Calculated properties

According to SOGGA, Ga$_{2}$Se$_{2}$Te (space group #109) (biaxially strained by -1.5% in the (001) plane) has a calculated smallest direct gap of 1.563 eV.

At the PBEsol level, K2MnFeC6N6 (space group Fm-3m) shows a net magnetic moment of 0.1 μB per atom.

According to PBEsol, Ir$_{2}$CuAl$_{4}$ (space group #166) (+1.5% (0001) biaxial strain, out-of-plane dimension fixed) has a density of states within about 0.2 eV of the Fermi level of 0.260 states/eV per atom, an energy relative to the unstrained cell of 8.363 meV/atom and a mean in-plane stress, positive in tension of 6.037 GPa.

According to r2SCAN+rVV10, Sr2BiSbO2Te3 (space group Cm) (remark: doubtful) has a hole mass (harmonic mean over directions) of 0.374 m_e.